gas-phase dissociative ionization e⁻ + GeMe2Br2 → GeMeBr2 + CH3⁺ + 2 e⁻ by r2SCAN-D4//ωB97X-D3(BJ) (remark: not checked against measurements) -> thermodynamic threshold energy at 0 K 13.15 eV
Σ3 (112) symmetric tilt grain boundary about the [1-10] axis in CsCl-type NiAl, with P substituting for Al, 2.49 solute atoms/nm² by PBEsol + Landauer transport (remark: the same calculation in r2SCAN missed its lab check on pure metals' clean boundaries; may not be converged) -> solute-induced increase in specific grain boundary resistance 0.135 fΩ m², resistance-area product 0.415 fΩ m², mean reflection coefficient for electrons 30.4 %, G/A (Landauer) 0.7312 ×10¹⁵ S/m²
low-density amorphous InGaZnO₄ (5.53 g/cm³), 10 O atoms (those within 4 Å of the defect) at an O vacancy holding one H (charge +1; as H on metal; the missing O was bonded to 1 In, 2 Ga and 1 Zn; nearest metals Ga at 1.7 Å, In at 2.5 Å, Ga at 2.6 Å, Zn at 2.7 Å and Ga at 3.4 Å) by r²SCAN (remark: not checked against measurements; a learned potential made the glass; without the cell's charged background, about 0.2 eV higher per unit of positive charge) -> mean initial-state ΔEB(O 1s) relative to the same atoms with no defect -0.17 eV
aqueous reaction of water with the SiO₂ model cluster Si(OSiH₃)₂F-OSiH₃ that breaks the Si–O bond, in neat water with 3 additional explicit waters, associative route by LC-ωPBE-D3(BJ)/SMD//B3LYP-D4 (remark: this method missed its lab check) -> relative Gibbs energy of the pre-reactive complex (25 °C, separated reactants as zero) 21.7 kJ mol⁻¹, ΔG_TS1 relative to the sum of the isolated reactants (Si–O bond making, T = 25 °C) 48.7 kJ mol⁻¹, relative Gibbs energy of intermediate 1 (adduct, 25 °C, separated reactants = 0) 39.0 kJ mol⁻¹, free energy of the second transition state (2 hydrogen transfers) with respect to the isolated reactants at 25 °C 61.6 kJ mol⁻¹, ΔG(separated reactants → adduct Int2) at 25 °C 59.6 kJ mol⁻¹, relative free energy ΔG of the adduct INT3 at 25 °C with the separated reactants as reference 49.6 kJ mol⁻¹